DFT results

Task: estimate the WC result for the barium magnesium arsenide BaMg₂As₂ (Fddd, No. 70) (remark: doubtful: it includes the strain energy of another functional's geometry).
Answer: energy relative to the I4/mmm structure 35.44 meV/atom

Q: What does HSE06 give for the Ta-Ru compound Ta₂Ru (P3̄m1, No. 164) (remark: doubtful: it includes the strain energy of another functional's geometry)?
A: The energy relative to the I4/mmm structure is -1.80 meV/atom.

Task: estimate the PET-OMAD-S (machine-learned potential) result for hcp indium metal (starting from the Cmcm structure) (remark: doubtful).
Answer: energy relative to the I4/mmm structure 10.58 meV/atom

Task: estimate the rSCAN result for RuAl2 (Pnma) (remark: doubtful: it includes the strain energy of another functional's geometry).
Answer: energy relative to the I4/mmm structure 73.64 meV/atom